First-principles data

ordered Cs$_{0.25}$K$_{0.25}$Rb$_{0.5}$MgP (space group I4mm), +1% biaxial strain parallel to (100) by PBE0 => calculated band gap 2.81 eV
ordered Sr$_{0.5}$Ca$_{0.5}$AlSiO$_{4}$F (space group C2), -2.25% biaxial strain parallel to (010) by r2SCAN => volume 10.7 Å³ per atom
BaMgOPb$_{2}$ (space group P4/mmm) by MACE-MPA-0 (machine-learned potential) => elastic constant C44 17.27 GPa, Poisson's ratio (Hill average) 0.308, longitudinal speed of sound in a polycrystal 3.189 km/s, transverse speed of sound in a polycrystal 1.680 km/s, elastic Debye temperature 184.8 K
Ti2S3Te (space group P3m1) by HSE12s => density of states within about 0.2 eV of the Fermi level 0.271 states/eV per atom